Computed values

4Hc-tantalum diselenide, Sn replacing Ta (site 1 of 2), 1 out of 12 | r2SCAN | average DOS within approximately ±0.4 eV of the Fermi level 0.608 states/eV per atom
monoclinic Ca1 Mo2 O6 in #12 | PBEsol+DMFT | largest long-lived d-shell local moment in the paramagnetic state 0.856 μB | highest instantaneous on-site magnetic moment of the d electrons 1.657 μB
alpha′-Ag$_{3}$In, Ni replacing Ag, 1 out of 24 | vdW-DF2 | substitution energy 0.45 eV
hexagonal Mn1 Si2 Zr6 in #189 | PET-OMat-S (machine-learned potential) | G$_{H}$ 49.60 GPa | Young's modulus E in the Hill approximation 129.7 GPa | c$_{11}$ 177.9 GPa | c$_{12}$ 72.45 GPa | c$_{13}$ 91.72 GPa | c$_{33}$ 145.1 GPa
trigonal Br6 Cs2 Mn1 Sr1 in #164, neutral Mn self-interstitial, 30-atom cell, μ$_{i}$ = μ$_{i}$(pure element) | PBEsol | defect formation energy 2.82 eV
tetragonal Mg1 Rh1 Zr1 in #129, (100) face, 13.0 Å thick film | LDA | computed energy gap 0.00 eV
D022 tantalum trialuminide in #139, Zn replacing Ta, 1 out of 9 | r2SCAN-L (remark: doubtful: it includes the strain energy of another functional's geometry) | substitution energy 2.39 eV
hexagonal Ga4 Pt6 Sr1 in #187, neutral Ga-site vacancy (9-fold site), 33-atom cell, μ$_{i}$ = μ$_{i}$(pure element) | optPBE-vdW (remark: doubtful: it includes the strain energy of another functional's geometry) | defect formation energy 1.10 eV